First-principles data

When Mn9Ag2Al5 intermetallic [P4mm] is calculated with r2SCAN meta-GGA (remark: the magnetic order is undecided), the magnetic moment per atom is 0.59 μB per atom. When a neutral vacancy on the O sublattice (V_O) in CaCu3Ti2Ta2O12 [Pn-3] (O-rich) is calculated with r2SCAN meta-GGA, the defect formation energy is 4.77 eV. We ran r2SCAN+rVV10 on Ta11Pd20Hg8 intermetallic [Cm] and found that its magnetic moment per atom is 0.00 μB per atom. We ran r2SCAN meta-GGA on neodymium orthoantimonate (NdSbO4) [C2/c] and found that its ρ is 6.82 g/cm^3 and its decomposition energy (negative if stable) is 39 meV atom⁻¹. We ran r2SCAN meta-GGA on HfNiSi (hafnium nickel silicide) [Pnma] and found that its ρ is 10.18 g/cm^3, its decomposition energy (negative if stable) is -44 meV atom⁻¹, its atomisation energy per atom is 6.14 eV atom⁻¹ and its electronic density of states at the Fermi level N(EF) is 0.12 per eV per atom. When Na2Ge2Se5 [Pna21] is calculated with DD-RSH-CAM with spin-orbit coupling, the offset of the lowest direct gap above the band gap calculated with DD-RSH-CAM is 0.00 eV. When Ba2Ti13O22 (barium titanium oxide) [Cc] is calculated with r2SCAN+U, the largest atom-resolved magnetic moment is 0.66 μB and the volume magnetization μ0M is 0.00 T. When SiC3 [I-42d] is calculated with r2SCAN meta-GGA, the rigidity modulus is 283 GPa and the Young's modulus E is 647 GPa. We ran r2SCAN meta-GGA on Li2CoN (lithium cobalt nitride) [P21/c] and found that its ρ is 3.33 g/cm^3, its decomposition energy (negative if stable) is 7 meV atom⁻¹ and its atomisation energy per atom is 3.54 eV atom⁻¹. We ran r2SCAN meta-GGA on PtCd4 intermetallic [Im-3m] and found that its bulk modulus K is 75 GPa. When Ba2IrSbO6 [Fm-3m] is calculated with HSE06 hybrid DFT, the computed lowest direct bandgap is 0.98 eV, the bandgap calculated with spin–orbit coupling (SOC) is 1.08 eV, the ρ is 8.53 g/cm^3 and the decomposition energy (negative if stable) is 78 meV atom⁻¹. When AgNiAlBr6 (silver nickel aluminum bromide) [R3] is calculated with r2SCAN meta-GGA, the enthalpy of formation is -0.88 eV atom⁻¹. We ran r2SCAN+rVV10 on Ca3BeCdAs2S2 [R-3m] and found that its enthalpy of formation is -1.47 eV atom⁻¹. We ran r2SCAN meta-GGA on Rb6BaBi4Zr4O18 [P2/m] and found that its volume is 18.8 A^3/atom. When K8Sc9Zr18O18N18 [P3m1] is calculated with r2SCAN meta-GGA, the rigidity modulus is 91 GPa and the Young's modulus E is 226 GPa. We ran r2SCAN meta-GGA on ScInI6 (scandium indium iodide) [P-31m] and found that its volume is 43.1 A^3/atom. We ran r2SCAN meta-GGA on the (331) face of TaFeAs (tantalum iron arsenide) [F-43m] (no spin) (remark: may be polar) and found that its surface energy per unit area is 2.47 J/m2. When ordered GaSb0.5As0.5 [I-42d] is calculated with HSE06 hybrid DFT, the computed lowest direct bandgap is 1.07 eV and the bandgap calculated with spin–orbit coupling (SOC) is 0.90 eV. Experimentally, GaSb0.5As0.5 (alloy, F-43m) has a band gap of 0.81 eV. We ran r2SCAN meta-GGA on NaCl-type cerium monocarbide(100) (remark: on (100), next to C) and found that its H2 dissociated-state energy with the fragments next to each other (r2SCAN meta-GGA) is -1.30 eV. We ran r2SCAN (on a learned potential's structures, which DFT didn't relax again where its forces were small, with any size correction from that potential's own relaxations) on K2Sn2O3 [I213] (ion: O, by: vacancy, directions: 1) and found that its migration energy for vacancy-mediated O diffusion along the most favorable pathway is 0.54 eV. We ran r2SCAN meta-GGA on the (10-11) face of ZrGa2 intermetallic [P63/mmc] and found that its surface energy per unit area is 1.49 J/m2. When Ca8PbCu7F32 [P2] is calculated with r2SCAN+U, the volume is 12.9 A^3/atom. We ran r2SCAN meta-GGA on RbZn13 intermetallic [Fm-3c] and found that its enthalpy of formation is -0.08 eV atom⁻¹. When CsTlLa2Th2Ti2O12 [Pmma] is calculated with r2SCAN meta-GGA, the volume is 16.0 A^3/atom. When Ga13BiAs12 (gallium bismuth arsenide) [R3] is calculated with r2SCAN meta-GGA, the rigidity modulus is 45 GPa and the Young's modulus E is 112 GPa. We ran r2SCAN+rVV10 on ZnAl2Te2Se2(100) [C2] and found that its surface energy per unit area is 0.61 J/m2. When RbY4TaO9 [P21/m] is calculated with a learned potential, on slabs that it relaxed and DFT didn't, the mean surface energy γ of the equilibrium morphology (slabs relaxed by ML force field, not by DFT) is 0.84 J/m2, the surface area share of the dominant form in the equilibrium morphology (slabs relaxed by ML potential, not DFT) is 47 %, the flatness of the equilibrium crystal shape from slabs relaxed with a machine-learning potential rather than DFT is 1.48, the Wulff shape elongation (MLIP-relaxed slabs, no DFT relaxation) is 1.29 and the sphericity of the equilibrium crystal shape from slabs relaxed with a machine-learning potential rather than DFT is 0.80. When Ba2Sr2Cu2MgScO5TeSeF [P4/nmm] is calculated with HSE06+D3, the enthalpy of formation is -2.57 eV atom⁻¹. When the (010) surface of orthorhombic ZnSnN2 [Pna21] is calculated with r2SCAN meta-GGA (remark: on (010), with the saddle 1.43 eV below the gas), the dissociative adsorption barrier of gas-phase NH3 (r2SCAN) is 0.00 eV. When Pt6CuPb intermetallic [Fm-3m] is calculated with r2SCAN+rVV10, the magnetic moment per atom is 0.00 μB per atom. We ran r2SCAN+rVV10 on Bi3O4I [Pna21] and found that its volume is 21.2 A^3/atom. When ZrTa2O7 (zirconium tantalum oxide) [Cm] is calculated with HSEsol, the enthalpy of formation is -3.17 eV atom⁻¹.